Formula  Symmetry  Theory  Computed bandgap [eV]
HgZnSe2  Pmn21  HSE  0.85